Simulation summary

Crystal; Symmetry; Theory; Result
orthorhombic Ag3TiF8; C222; r²SCAN; "Bader partial charge averaged over Ag sites 0.99 e; Bader partial charge averaged over Ti sites 2.53 e; Bader partial charge averaged over F sites -0.69 e"
rhombohedral Mg4ScNb3N8; R-3m; r²SCAN; "Bader partial charge averaged over Mg sites 1.73 e; Bader partial charge averaged over Sc sites 1.86 e; Bader partial charge averaged over Nb sites 2.23 e; Bader partial charge averaged over N sites -1.93 e"
Tl3Bi2PuSe6; C2/m; r²SCAN+rVV10; "Bader partial charge averaged over Tl sites 0.55 e; Bader partial charge averaged over Bi sites 1.15 e; Bader partial charge averaged over Pu sites 1.72 e; Bader partial charge averaged over Se sites -0.95 e"
trigonal PtCrPaO6; P-31c; r²SCAN; "Bader partial charge averaged over Pt sites 1.53 e; Bader partial charge averaged over Cr sites 1.93 e; Bader partial charge averaged over Pa sites 2.94 e; Bader partial charge averaged over O sites -1.07 e"
monoclinic CrPd7Cu4; C2/m; r²SCAN; "Bader partial charge averaged over Cr sites 1.01 e; Bader partial charge averaged over Pd sites -0.27 e; Bader partial charge averaged over Cu sites 0.23 e"
triclinic C20H6F10N2O2; P-1; r²SCAN+rVV10; "Bader partial charge averaged over C sites 0.52 e; Bader partial charge averaged over H sites 0.22 e; Bader partial charge averaged over O sites -1.23 e; Bader partial charge averaged over N sites -1.33 e; Bader partial charge averaged over F sites -0.67 e"
tetragonal La4RuAg3; P4/mmm; r²SCAN; "Bader partial charge averaged over La sites 1.25 e; Bader partial charge averaged over Ru sites -1.52 e; Bader partial charge averaged over Ag sites -1.16 e"
orthorhombic MgRhGe2; Cmcm; r²SCAN; "Bader partial charge averaged over Mg sites 1.60 e; Bader partial charge averaged over Rh sites -1.26 e; Bader partial charge averaged over Ge sites -0.17 e"
monoclinic Na2ZrSi4O11·2H2O; P21/c; r²SCAN; "Bader partial charge averaged over Na sites 0.90 e; Bader partial charge averaged over Zr sites 2.78 e; Bader partial charge averaged over H sites 0.62 e; Bader partial charge averaged over Si sites 3.34 e; Bader partial charge averaged over O sites -1.57 e"
triclinic C22H34CoN2O20Zn; P-1; r²SCAN+U+rVV10; "Bader partial charge averaged over N sites -1.14 e; Bader partial charge averaged over H sites 0.40 e; Bader partial charge averaged over Zn sites 1.45 e; Bader partial charge averaged over Co sites 1.43 e; Bader partial charge averaged over C sites 0.51 e; Bader partial charge averaged over O sites -1.27 e"
rhombohedral RbNa2Au3As2; R-3m; r²SCAN+rVV10; "Bader partial charge averaged over Rb sites 0.75 e; Bader partial charge averaged over Na sites 0.84 e; Bader partial charge averaged over Au sites -0.41 e; Bader partial charge averaged over As sites -0.61 e"
orthorhombic Mg8AuSn2; Immm; r²SCAN; "Bader partial charge averaged over Mg sites 1.39 e; Bader partial charge averaged over Au sites -4.59 e; Bader partial charge averaged over Sn sites -3.28 e"
tetragonal NaAgF4; I4/mcm; r²SCAN; "Bader partial charge averaged over Na sites 0.92 e; Bader partial charge averaged over Ag sites 1.54 e; Bader partial charge averaged over F sites -0.61 e"
tetragonal CoIr3; I4/mmm; r²SCAN; "Bader partial charge averaged over Co sites 0.60 e; Bader partial charge averaged over Ir sites -0.20 e"
monoclinic ytterbium niobate; -; r²SCAN; "Bader partial charge averaged over Yb sites 2.23 e; Bader partial charge averaged over Nb sites 2.81 e; Bader partial charge averaged over O sites -1.26 e"
cubic BaSrAl4; F-43m; r²SCAN; "Bader partial charge averaged over Ba sites 0.95 e; Bader partial charge averaged over Sr sites 1.23 e; Bader partial charge averaged over Al sites -0.55 e"